Calculated properties

[r2SCAN+rVV10] hydrogen-passivated Ge(100)-2×1 surface with a single H on every dimer atom, surface Ge atom (bonded to 3 Ge, and to Al of the adsorbate; 0.1 Å above the adsorbate-free surface's top heavy atom) beside the adsorbed product of the step Ge-H* + AlMe2(OiPr) → Ge-AlMe(OiPr)* + CH4, 0.78 nm⁻² coverage (remark: the product may have lower forms): lower end of the Ge–Ge bond-length range = 2.46 angstrom, longest Ge–Ge bond = 2.51 angstrom, bond length between surface Ge and adsorbate Al = 2.46 angstrom
[RPBE on r2SCAN geometries] substitutional germanium on an tungsten site in a-Ru46W28N26, avg. over sites (remark: not checked against measurements; a learned potential made the glass; some hops end in hardly any well; only 2 sites gave a value; sites were chosen for an easy hop of the host's atom): migration barrier into a neighboring W vacancy = 0.68 eV
[r2SCAN+rVV10 on rev-vdW-DF2 geometries] bare Al(111), ordered monolayer of the alcohol C10H5F17O (R-OH → RO* + ½ H2, R = 1H,1H,2H,2H-perfluorodecyl), 2.42 molecules per nm², 1 per cell (remark: this kind of calculation missed its lab check; such changes were mostly too negative; a thicker slab binds a little more weakly): overlayer-induced change in work function ΔW = -0.56 eV
[HSE06] wurtzite ZnO (P63mc), Ag on Zn's site next to Mg on Zn's site, charge 0, spin 1/2, about C1 symmetry, nucleus: O with 3 Zn at 1.94 to 1.99 Å and 1 Ag at 2.08 Å, 2.08 Å from the atom with the most spin: isotropic hyperfine interaction with the oxygen-17 nucleus = -25.0 MHz, A_dip(¹⁷O) (A∥ = A_iso + 2A_dip) = -27.3 MHz, ¹⁷O nuclear quadrupole coupling e²Qq/h = -2.23 MHz, EFG asymmetry parameter η = 0.25, integrated spin magnetization in the atom's Voronoi volume = 0.162 electrons, l = 0 projected spin population in the atom's PAW sphere = 0.004 electrons
[PBEsol ΔSCF on r2SCAN+rVV10 geometries] a-Al2O3 (7.2 OH/nm²), surface O atom (bonded to 3 Al; accepting an H bond from O; 2.9 Å below the adsorbate-free surface's top heavy atom) beside the adsorbed product of the step O-H* + Si2Cl6 → O-Si(SiCl3)Cl2* + HCl (SiCl3 = trichlorosilyl), 0.90 nm⁻² coverage (remark: its lab check passed, but had no case like this; one small patch, and a learned potential made the glass; the surface is metastable, as it has a lower form; the product may have lower forms): O 1s core ionization energy (relative to the vacuum level of the surface with no adsorbate, calibrated using one experimental peak) = 536.01 eV, O 1s BE shift from the substrate signal = -0.03 eV
[r²SCAN] O vacancy with 2 neighboring O replaced by 2 N, near the a-HfO2/a-InGaZn4O7 interface, at a depth of 0.6 Å in amorphous InGaZn4O7 from interface 1 (remark: one site in one model; a metastable level in HSE06; the glass itself may hold the carrier; a nearby site is lower; a lower state of another sort isn't counted; includes a wider rearrangement of the stack; an unsure charge correction; the same calculation in HSE06 missed its lab check): E(+5/+4) − EV, with EV of amorphous InGaZn4O7 = 0.56 eV
[HSE06] ScAl7N8 (Cm, monoclinic), Li at the Al position (Li_{Al}), chemically ordered alloy, 2a site, 4 N neighbors, mean bond length 1.91 Å (remark: this charge state isn't settled): minimum Li–N interatomic distance in charge state 0 = 1.94 angstrom, lithium displacement from the lattice site in the 0 charge state = 0.20 angstrom, minimum Li–N interatomic distance in charge state -1 = 2.02 angstrom, lithium displacement from the lattice site in the -1 charge state = 0.16 angstrom, minimum Li–N interatomic distance in charge state -2 = 2.00 angstrom, lithium displacement from the lattice site in the -2 charge state = 0.02 angstrom
[HSE06] O vacancy with added N near the amorphous Al2O3/amorphous InGaZnO4 interface, at a depth of 1.2 Å in amorphous Al2O3 from interface 1 (remark: one site in one model; shallow levels aren't counted; the passivant doesn't stay bonded at the defect; includes a wider rearrangement of the stack; a more oxidized form may be more stable; its depth differs with its charge): preferred charge state for a Fermi level at the valence band top of amorphous InGaZnO4 = 5 e
[r²SCAN] rock salt AlN with Zn on 8.33% of the cation sites and Sn on 8.33% of the cation sites, stress-free, one quasi-random Al40Zn4Sn4N48 cell (remark: the same calculation in r2SCAN+rVV10 missed its lab check): energy difference from the wurtzite phase, E − E_wurtzite = 425.5 meV per formula unit
[r²SCAN] amorphous-phase Ga2O3, O atom (bonded to 3 Ga; 2.55 Å from the defect) at an O vacancy holding one H (charge +1; as H on metal; the missing O was bonded to 3 Ga; nearest metals Ga at 1.9 Å, Ga at 2.2 Å, Ga at 2.6 Å, Ga at 2.7 Å and Ga at 2.9 Å) (remark: not checked against measurements; a learned potential made the glass; without the cell's charged background, about 0.2 eV higher per unit of positive charge; with the core hole its sign may differ): O 1s XPS binding energy shift (initial-state approximation) referenced to the mean of all O sites in the defect-free film = 0.71 eV, change in the atom's initial-state O 1s binding energy on introducing the defect = 0.12 eV
[PBE0-D3(BJ) on r2SCAN+rVV10 geometries] amorphous GeS2, reaction S-S + HBr → S-Br + H-S of one molecule with one S-S bond, at one 2.06 Å bond picked as typical, with the attacked S bonded to 2 S, and the leaving S to 1 S and 1 Ge at an angle of 96° to the bond (remark: not checked against measurements; a learned potential made the glass): relative energy ΔE of the reactant complex (free gas + empty glass = 0) = -0.20 eV
[r2SCAN on HSE06 geometries] ferroelectric orthorhombic hafnium oxide, Zr–O defect pair (Zr_{Hf}–O_{i}), charge +1, spin 1/2, about C1 symmetry, nucleus: O with 3 Hf at 2.12 to 2.21 Å and 1 Zr at 2.30 Å, 2.55 Å from the atom with the most spin (remark: this charge is never the stable one; the electron may be partly the host's own; in a test radical the isotropic part was over 25% off the all-electron value): isotropic hyperfine interaction with the oxygen-17 nucleus = -4.57 MHz, A_dip(¹⁷O) (A∥ = A_iso + 2A_dip) = -3.47 MHz
[rev-vdW-DF2//r2SCAN+rVV10] clean GaSb(110), reaction PH2C(CH3)3(g) → PHC(CH3)3* + H* (dissociative adsorption; PHC(CH3)3 goes to the Ga atom and H to the Sb atom) at two bonded surface atoms (bare Ga and bare Sb), 1.58 nm² cell (remark: r2SCAN+rVV10 missed its lab check on barriers): activation energy with respect to the adsorbed reactant = 1.51 eV, TS energy vs. separated reactants = 0.53 eV, reverse barrier = 0.66 eV
[r2SCAN with semicore states] amorphous Ga-Zn oxide (Ga:Zn = 5:1), Ga atom (bonded to 4 O at 1.82 to 1.89 Å), defect-free, quenched sample 6 (remark: such values missed their lab check; a learned potential made the glass; the sign means little, as η is near 1): ⁷¹Ga quadrupole coupling C_Q (eQV_zz/h) = -15.6 MHz
[PBEsol on HSE06 geometries] HfZrO4 (Pc), La on Zr's site next to interstitial H, polar orthorhombic phase, Hf and Zr in alternate (001) planes, charge -1, spin 1/2, about C1 symmetry, nucleus: O with 2 Hf at 2.13 to 2.19 Å and 2 Zr at 2.14 to 2.18 Å, 2.18 Å from the atom with the most spin (remark: this charge is never the stable one): isotropic hyperfine interaction with the oxygen-17 nucleus = 0.02 MHz, A_dip(¹⁷O) (A∥ = A_iso + 2A_dip) = -5.60 MHz, ¹⁷O nuclear quadrupole coupling e²Qq/h = -0.90 MHz, integrated spin magnetization in the atom's Voronoi volume = 0.072 electrons
[ωB97X-D3(BJ)] gaseous LaPhCl2, name: dichloro(phenyl)lanthanum: zero point energy (ZPE) = 2.496 eV
[HISS] 4H-silicon carbide, Mg–vacancy defect pair (Mg_{Si}–V_{Si}), at the h site of Si and the k site of Si, spin moment 2 μB in charge state -2 and 3 μB in charge state -3 (remark: the same atoms are lower as another defect; the spin is unsure; may be a broken-symmetry spin state; the pair isn't bound at some charges; such barriers missed their lab check, and real ones can be far lower): Eb,n (classical, CC diagram, q = -2 before capture) = 0.76 eV, Marcus barrier height for electron trapping at the defect with charge -2 = 0.55 eV
[HISS] rhombohedral lanthanum aluminate, Cu at the Al position (Cu_{Al}), μ_tot(q = -1) = 1 μB, μ_tot(q = -2) = 0 μB (remark: such values missed their lab check): full width at half maximum of the emission band at 0 K for hole capture at charge -2 = 0.56 eV
[r2SCAN with semicore states] amorphous In-Ga-Zn-O (In:Ga:Zn = 2:1:1), In atom (bonded to 6 O at 2.10 to 2.32 Å), pristine, quenched model 8 (remark: such values missed their lab check, which had only other elements; a learned potential made the glass): ¹¹⁵In NQCC (C_Q) = 49 MHz
[r2SCAN+rVV10//rev-vdW-DF2] the reaction Ir(CH2CHCHCH2)(Cp)* + O* → Ir(CH2CHCCH2)(Cp)* + OH* on Ir(111) precovered with 7.4 O per nm², 1.61 nm² cell (remark: the same calculation in rev-vdW-DF2 missed its lab check on clean surfaces' barriers; the barrier may be too high, as the path starts above the reactants' lowest state; a lower path, on which other bonds change too, may exist): activation barrier with respect to the separately adsorbed reactants = 1.67 eV
[r²SCAN] zirconium disilicide (Cmcm, orthorhombic), In at the Zr position (In_{Zr}), chemical potentials bounded by the elemental phases or spontaneous vacancy formation, competing compounds not considered (remark: not checked against measurements): heat of solution of bulk indium at the Zr-rich limit = 4.79 eV, heat of solution of bulk indium at the Si-rich limit = 3.21 eV
[ωB97M-V/C-PCM//B3LYP-D4] aqueous-phase Mo–O bond scission in the MoO3 cluster model MoO2(OH)-OMoO2OH by CH3COOH, explicit solvation by 3 further H2O, 1 mol dm⁻³ etchant, mechanism in which the metal first coordinates the new ligand (remark: this method missed its lab check; includes the metal's uptake of water; the metal may hold too few waters; forms with a further bridge, which can be much lower, were left out): Gibbs free energy at 25 °C of the 3rd intermediate (bond uncleaved, newly coordinated non-aqua ligand on the metal) minus that of the isolated reactants = -14.5 kJ mol⁻¹, relative free energy of the product complex (PC) at 25 °C, with the sum of the isolated reactants set to zero = 2.4 kJ mol⁻¹
[DD-PBE0 on r2SCAN geometries] an extra La atom in silicon-rich hydrogenated amorphous silicon nitride (SiN:H) with 13% H, charge +1, Fermi level at mid-gap, mean over cells' lowest sites (remark: not checked against measurements; the glass is a bond-switching model): solution energy relative to an isolated La atom = -5.11 eV
[harmonic transition-state theory on rev-vdW-DF2] SiHBr(ads) → SiBr(ads) + H(ads) on tetragonal MoSi2(110) (Mo/Si termination) (remark: this method missed its lab check on barriers; only an estimate, as no saddle converged): log10 kf(200 °C) in s⁻¹ = 9.5, log10 kf(300 °C) in s⁻¹ = 10.1, log10 kf(400 °C) in s⁻¹ = 10.5, log10 of the reverse rate coefficient in s⁻¹ per surface site at 300 °C, for unit coverages of the reacting species = 8.8